## ScMg15 in P-6m2, hexagonal
DFT (PBEsol) results
density of states within about 0.4 eV of the Fermi level: 0.498 states/eV per atom

## In2AgMnTe4 in I-42m, tetragonal, molybdenum incorporated on the manganese sublattice (Mo_Mn), substituted fraction x = 1/4
DFT (PBEsol) results
density of states within about 0.4 eV of the Fermi level: 0.399 states/eV per atom
spin polarisation near the Fermi level: -27.84 %
net spin moment of the cell: 13.07 μB
largest spin moment on one atom: 4.053 μB

## Sc2ZrAl6 in P6/mmm, Ta substituting for Zr, 1 in 6
optPBE-vdW results
density of states within about 0.4 eV of the Fermi level: 0.405 states/eV per atom

## Ga10Cu3FeBa2 in Cm, monoclinic
DFT (PBEsol) results
density of states within about 0.4 eV of the Fermi level: 0.392 states/eV per atom
energy of mixing from BaFe2Ga5 and BaCu2Ga5 in the Immm structure: -12.14 meV/atom